First-principles data

Crystal & Symmetry & System & Theory & Remark & Result \\
\hline
ordered YHf$_{0.5}$Zr$_{0.5}$N$_{2}$ & #10 & neutral hafnium antisite on the zirconium site ($\mathrm{Hf_{Zr}}$), 64-atom simulation cell & r2SCAN+SOC & doubtful & density of states within about 0.4 eV of the Fermi energy 0.261 states/eV per atom \\
Al6P2AsSb3 & P3m1 & neutral Al vacancy (next to 3 P and 1 Sb), 48-atom cell & PBEsol & - & theoretical gap between the highest occupied and lowest unoccupied levels 0.000 eV \\
strontium pyrovanadate & #12 & (110) facet, 17.6 Å slab & r2SCAN & - & ionization potential (IP) 6.5 eV \\
Na6AsBi & P-6m2 & (11-20) surface, 10.5 Å film & PBEsol & - & theoretical direct gap E$_{g}$,dir 0.155 eV \\
Pd-Cu-Zn compound PdCuZn$_{2}$ & #123 & - & r2SCAN & - & density of states within about 0.4 eV of the Fermi energy 0.311 states/eV per atom \\
AgCsTeS$_{3}$ & #14 & (001) facet, 4.1 Å slab & LDA & doubtful: it includes the strain energy of another functional's geometry & surface energy per unit area 0.4 J m-2 \\
Ta-Ru-Cu compound Ta$_{3}$Ru$_{4}$Cu & #47 & neutral ruthenium monovacancy ($\mathrm{V_{Ru}}$) (next to 6 Ru and 8 Ta), 32-atom supercell, referenced to the pure elements & r2SCAN & - & E$_{form}$ 2.1 eV \\
D024 TiPt3 & P63/mmc & Cd substituting for Pt (site 2 of 2), 8.33% Cd & vdW-DF3-opt1 & - & density of states within about 0.4 eV of the Fermi energy 0.676 states/eV per atom \\
MnTlAsI$_{6}$ & #149 & (11-20) facet, 14.6 Å slab & PBEsol & - & net spin moment 0.6 μ_B/atom \\
BiSbS$_{3}$ & #12 & - & PET-MAD-S 1.6+D3(BJ) (machine-learned potential) & - & ΔH$_{f}$ -0.4 eV per atom \\
Pd-Ni-Zn compound PdNiZn$_{5}$ & #123 & iron substitutional on nickel ($\mathrm{Fe_{Ni}}$), 1 out of 4 & SevenNet-0 (machine-learned potential) & doubtful: it relaxed to a cell whose proportions differ from the given one's by over 8% & substitutional energy 1.1 eV \\
AlFeMnMoV & #160 & - & SevenNet-0 (machine-learned potential) & - & B$_{0}$ 167 GPa \\